Computed values

HSE06+SOC predicts that tantalum monophosphide (space group I41md) has a thermoelectric power of the undoped crystal parallel to the a axis at 300 K of 1 μV/K, a thermoelectric power of the undoped crystal parallel to the a axis at 600 K of -5 μV/K, a thermoelectric power of the undoped crystal parallel to the a axis at 900 K of -13 μV/K, an intrinsic c-axis thermopower at 300 K of -10 μV/K, an intrinsic c-axis thermopower at 600 K of -47 μV/K and an intrinsic c-axis thermopower at 900 K of -57 μV/K.
r²SCAN+SOC predicts that Ca3InP3 (calcium indium phosphide) (space group Pnma) has an intrinsic Seebeck coefficient at 600 K of -397 μV/K and an intrinsic Seebeck coefficient at 900 K of -358 μV/K.
HSE06+SOC gives AlGeTe3 (space group P-31m) a thermoelectric power of the undoped crystal parallel to the a axis at 900 K of -106 μV/K and an intrinsic c-axis thermopower at 900 K of -332 μV/K.
r²SCAN+SOC predicts that Y2Cu2O2TeSe (space group P4mm) has an intrinsic Seebeck coefficient at 900 K of -160 μV/K.
r²SCAN+SOC predicts that Ba3Mg2Sb4 (barium magnesium antimonide) (space group C2/m) (remark: The undoped crystal's own electrons and holes change the coefficient by 10 μV/K or more up to 10²⁰ per cm³ at 300 K, up to 10²⁰ at 600 K and up to 10²⁰ at 900 K, and the second set's often at heavier doping and lower temperature too. Those values, of which some even have their sign reversed, hang on the overlap, and on giving electrons and holes the same relaxation time. r2SCAN can close a real gap. HSE06 gives these bands no gap) has a zero-doping Seebeck coefficient at 300 K in the third most conductive principal direction of 51 μV/K, a zero-doping Seebeck coefficient at 600 K in the third most conductive principal direction of 89 μV/K and a zero-doping Seebeck coefficient at 900 K in the third most conductive principal direction of 147 μV/K.
HSE06+SOC gives K5Te3 (potassium telluride) (space group I4/m) a thermoelectric power of the undoped crystal parallel to the a axis at 600 K of 834 μV/K, a thermoelectric power of the undoped crystal parallel to the a axis at 900 K of 627 μV/K, an intrinsic c-axis thermopower at 600 K of -648 μV/K and an intrinsic c-axis thermopower at 900 K of -437 μV/K.
r²SCAN+SOC gives CaAgP (space group P-62m) (remark: The undoped crystal's own electrons and holes change the coefficient by 10 μV/K or more up to 10¹⁸ per cm³ at 300 K, up to 10¹⁹ at 600 K and up to 10¹⁹ at 900 K, and the second set's often at heavier doping and lower temperature too. Those values hang on the gap, and on giving electrons and holes the same relaxation time. r2SCAN usually makes a gap too narrow. HSE06 gives these bands a gap of 0.18 eV) a thermoelectric power of the undoped crystal parallel to the a axis at 300 K of -13 μV/K, a thermoelectric power of the undoped crystal parallel to the a axis at 600 K of -40 μV/K, a thermoelectric power of the undoped crystal parallel to the a axis at 900 K of -50 μV/K, an intrinsic c-axis thermopower at 300 K of 26 μV/K, an intrinsic c-axis thermopower at 600 K of 45 μV/K and an intrinsic c-axis thermopower at 900 K of 56 μV/K.
r²SCAN+SOC predicts that Ba2PdO3 (barium palladium oxide) (space group Immm) (remark: The undoped crystal's own electrons and holes change the coefficient by 10 μV/K or more up to 10¹⁸ per cm³ at 300 K, up to 10²⁰ at 600 K and up to 10²⁰ at 900 K, and the second set's often at heavier doping and lower temperature too. Those values, of which some even have their sign reversed, hang on the gap, and on giving electrons and holes the same relaxation time. r2SCAN usually makes a gap too narrow. HSE06 gives these bands a gap of 1.70 eV) has an intrinsic Seebeck coefficient at 300 K of -375 μV/K, an intrinsic Seebeck coefficient at 600 K of -246 μV/K and an intrinsic Seebeck coefficient at 900 K of -200 μV/K.